Computed values

Within r²SCAN ΔSCF on r²SCAN+rVV10 geometries, a Mo atom (bonded to 4 N, and to Ru of the surface) of intact adsorbed Mo(NtBu)2(NMe2)2 on Ru(0001) (clean surface) (coverage 0.63 per nm²) (remark: its lab check passed, but had no case like this; partly dissociated, with a bond stretched by over 18%; its calibration, in a metal, may not carry over; less sure for a transition metal in a compound) is found to have a core-level Mo 3d5/2 binding energy (from the Fermi level, calibrated to one measured line) of 228.80 eV.